AlAs (F-43m) with Ge on 3.12% of the Al sites (6.8×10²⁰ cm⁻³), periodic array of neutral dopants, at the undoped r2SCAN lattice, no spin-orbit coupling; r2SCAN meta-GGA (remark: not checked against measurements); Ge-projected weight of the conduction-band edge: 4.0 %; energy of the minority-spin conduction band edge relative to the majority-spin edge: 0.014 eV